Computed values

Ti2Ru (P4/mmm, #123) | PET-MAD-S 1.6 (machine-learned potential) | mean atomic volume: 15.4 Å³/atom